At the PET-MAD-S 1.6 (machine-learned potential) level, a P(As) center in ZnSiAsBi in R3m, no. 160 (on 1 of 7 sublattice sites) shows a substitution energy of -0.12 eV. According to r2SCAN, ordered In₀.₂₅Ga₀.₇₅Sb in P4̄3m, no. 215 has a volume of 30.4 Å³ per atom. According to PBEsol, Ta2VMoO6 in R3 has a largest spin moment on one atom of 1.380 μB. According to PET-MAD-S 1.6 (machine-learned potential), Nb₃CN₂(001) surface in Immm, no. 71 (14.1 Å thick film) has a surface energy of 2.00 J/m². According to LAK, an As(Se) center (next to 3 Cd and 1 Mg) in magnesium cadmium zinc selenide MgCd₂ZnSe₄ in R3m, no. 160 (25% As-doped) (remark: doubtful) has a net spin moment of the cell of 0.306 μB and a largest spin moment on one atom of 0.142 μB. At the PBE+D3(BJ) level, a Sn(Ga) center (site 1 of 5) in gallium aluminum phosphide Ga₅AlP₆ in P3m1, no. 156 (20% Sn-doped) shows a computed gap between filled and empty levels of 0.000 eV. According to PW91, an atomically thin sheet of BiSb₃Te₆ has an electron affinity of 4.43 eV. According to PBEsol, Se substituting for P (site 5 of 6) in a sheet of GeSiP2 (16.7% Se) (remark: doubtful) has a work function of 4.16 eV. According to PBEsol, an atomically thin sheet of YOI has an ionization energy of 6.25 eV. According to PBE, the zirconium niobium nitride Zr₃NbN₄ in I4/mmm, no. 139 has a lattice constant a of 4.542 Å and a lattice constant c of 18.29 Å. According to MACE-MPA-0 (machine-learned potential), a neutral V(Na) center (site 4 of 4) in sodium tin oxide Na₄SnO₃ in P1, no. 1 (32-atom simulation cell, with respect to the elemental phases) has a formation energy of 1.29 eV. At the vdW-DF-C09 level, a (010) slab of lithium aluminum gallium oxide Li₃Al₂GaO₆ in C2/m, no. 12 (4.3 Å thick film) shows a computed band gap of 2.40 eV. According to PBE+D3(BJ), a sheet of ZrSnS2Se2 in Pm (3 layers) has a density of states within about 0.2 eV of the Fermi level of 0.170 states/eV per atom. According to r2SCAN, a neutral Si(Ge) center in ordered Ge₁.₅Si₁.₅N₄ in R3̄m, no. 166 (28-atom simulation cell, with respect to the elemental phases) (remark: doubtful: it includes the strain energy of another functional's geometry) has a formation energy of -2.45 eV. At the PBE0 level, FeTeO₄F in C2/c, no. 15 (remark: not the ground state) shows a magnetic moment of 0.71 μB per atom. At the PET-OMAD-S (machine-learned potential) level, the (10-10) surface of AuCuGe2 in P-3m1 (10.3 Å film) shows a surface energy of 0.82 J/m². According to AM05, intermetallic Fe₅Ni(010) surface in Cmmm, no. 65 (7.8 Å thick film) has a magnetic moment of 2.18 μB per atom. At the PBE level, a (110) slab of titanium niobium nitride Ti₃NbN₄ in P4/mmm, no. 123 (8.6 Å thick film) shows a work function of 2.86 eV. At the PBE level, ordered Hf₀.₂Ti₀.₈N in I4/m, no. 87 shows a formation energy of -1.73 eV per atom. At the LDA level, the scandium aluminum nitride Sc₂AlN₃ in P2₁/m, no. 11 shows a formation energy of -2.26 eV per atom. At the PBE level, IrNiGe2 in Pmn21 shows a formation energy of -0.33 eV per atom. According to PBEsol, beta-Sb2Te3 in C2/m has a density of states within about 0.4 eV of the Fermi level of 0.575 states/eV per atom. At the LDA level, an Al(Zn) center in indium gallium zinc oxide InGaZnO₄ in R3m, no. 160 (on 1 of 4 sublattice sites) (remark: doubtful: it includes the strain energy of another functional's geometry) shows a substitution energy of -2.85 eV. At the PBE level, Sb₃In₂(101̄1) surface in P3̄m1, no. 164 (14.3 Å thick film) shows a density of states within about 0.2 eV of the Fermi level of 0.329 states/eV per atom. At the r2SCAN+rVV10 level, a neutral Nᵢ center in copper arsenide Cu₂As in P4/nmm, no. 129 (periodic cell with 24 atoms) shows a density of states within about 0.4 eV of the Fermi level of 0.309 states/eV per atom. At the LDA level, the scandium niobium boride ScNbB₂ in Pmn2₁, no. 31 shows a density of states within about 0.4 eV of the Fermi level of 0.558 states/eV per atom. At the HSE06@PBE level, a S(Se) center (site 6 of 6) in ordered GaTe₀.₂₅Se₀.₇₅ in P3m1, no. 156 (on 1 of 18 sublattice sites) shows a computed widest gap near the Fermi level of 1.107 eV and a computed gap between filled and empty levels of 1.107 eV. At the LDA level, LaCo3Ni2 in Cmmm (remark: doubtful: it includes the strain energy of another functional's geometry) shows a formation energy of -0.06 eV per atom. According to LDA, a (100) thin film of vanadium oxide VO₂ (thickness ≈ 11 Å, Se substituted for the outermost O) has a density of states within about 0.2 eV of the Fermi level of 0.485 states/eV per atom, a spin polarisation near the Fermi level of 77.62 % and a largest spin moment on one atom of 1.421 μB. According to HSE06@PBE, an atomically thin sheet of tetragonal BaSnF₄ (number of layers: 1) has a computed smallest direct gap of 5.570 eV. At the PBE+D3(BJ) level, the tin platinum selenide SnPt₂Se₆ in C2/m, no. 12 shows a computed smallest direct gap of 0.794 eV. According to PBE, Ga₃Al₂NP₄(112̄0) surface in R3m, no. 160 (3.7 Å thick film) has an electron affinity of 3.57 eV.